DFT results

[DFT-r2SCAN] Cr₃Pd₁₂Zn (space group P4/mmm, no. 123): net magnetic moment μ = 0.00 Bohr magnetons per atom
[DFT-r2SCAN] Zr₅Fe₂Au (space group I4/mcm, no. 140): net magnetic moment μ = 0.00 Bohr magnetons per atom
[DFT-r2SCAN] VCoNi₁₄ (space group Amm2, no. 38): net magnetic moment μ = 0.58 Bohr magnetons per atom
[DFT-r2SCAN] CeSi₅ (space group Immm, no. 71): net magnetic moment μ = 0.04 Bohr magnetons per atom
[DFT-r2SCAN] Mn₂Pd₃Ga (space group Cmmm, no. 65): net magnetic moment μ = 0.00 Bohr magnetons per atom
[r2SCAN+U] Tl₂Ba₄Cu₂HgO₁₀ (space group I4/mmm, no. 139): net magnetic moment μ = 0.00 Bohr magnetons per atom
[DFT-r2SCAN] Hf4Ni15Ga (space group P4/mmm): net magnetic moment μ = 0.01 Bohr magnetons per atom
[r2SCAN+U] NiSeO₄ (space group C2/c, no. 15): net magnetic moment μ = 0.00 Bohr magnetons per atom